Computed values

With PBEsol, we obtain for Mg2CdZnTe4 in I-4 a static relative permittivity of 9.6. With r2SCAN, we obtain for Mg2ZnO3 in P3m1 (pressure: 3 GPa) a lattice thermal conductivity at 300 K, averaged over x, y and z of 34.25 W/(m K), a basal-plane (⊥ c) lattice thermal conductivity at T = 300 K of 42.94 W/(m K), a phonon thermal conductivity along the c-axis at 300 K of 16.88 W/(m K) and a directionally averaged lattice thermal conductivity at 300 K without isotope scattering of 37.09 W/(m K).